First-principles data

NiF3 [R-3c], fixed PdF3 cell; DFT-r2SCAN (remark: without LO-TO splitting); highest zone-center phonon: 454 cm-1